Calculated properties

CaZnBiSb (I4/mmm), +1% equibiaxial strain in (100) | PBEsol | volume: 26 Å³ per atom
Fe7Pt (Pmmm) | PBEsol | bulk modulus: 191 GPa
Mg2Cd3InCu2 (C222), using the Mg2Cd3AgCu2 cell parameters | AM05 (remark: doubtful) | density of states within about 0.2 eV of the Fermi level: 0.374 states/eV per atom
Li2AlGaSSe3 (P1) | TM | mean electron mass: 0.32 electron masses
HfTiAu2 (C2/m), uniaxially strained by +2.4% along [100] | PET-OMat-S (machine-learned potential) | volume: 18 Å³ per atom
Ti3VCrN5 (R3m) | r2SCAN (remark: doubtful) | energy of formation: -1.6 eV per atom
RuAg2O2F4 (C2/m) | LDA+U | computed smallest direct gap: 0.591 eV
NbWMoS6 (Cm) | rVV10 | volume: 19 Å³ per atom
Mn4CoAl5 (P4/mmm) | r2SCAN | net moment: 1.0 μB per atom
La5As4Bi (I4/mmm), uniaxially strained by -2% along [110] | PBEsol | density of states within about 0.2 eV of the Fermi level: 0.111 states/eV per atom | energy relative to the unstrained cell: 6.417 meV/atom | uniaxial stress, positive in tension: -3.512 GPa
MgZn6S6Se (R3m), -2% equibiaxial strain in (0001) | PET-OMat-S+D3(BJ) (machine-learned potential) | volume: 20 Å³ per atom
Hf2Ru (I4/mmm) | r2SCAN | energy of formation: -0.5 eV per atom
FePt3 (I4/mmm), +0.75% equibiaxial strain in (001) | HSE06 | computed band gap: 0.0 eV
Ag2CuPO4 (P1), uniaxially strained by -0.8% along [001] | BEEF-vdW | volume: 14 Å³ per atom
CoCu3Al (I4mm) | PBEsol (remark: without LO-TO splitting) | top optical phonon: 303 cm⁻¹
AlGa3S4Br4 (Cm) | HSE06+D3 | volume: 26 Å³ per atom